Simulation summary

zirconium rhodium silicide ZrRh6Si4 in No. 187 | r2SCAN meta-GGA | interband ε2 (0.5 eV) 33 | interband ε2 (0.75 eV) 38 | interband ε2 (1 eV) 29 | interband ε2 (1.25 eV) 20 | interband ε2 (1.5 eV) 28 | interband ε2 (2 eV) 21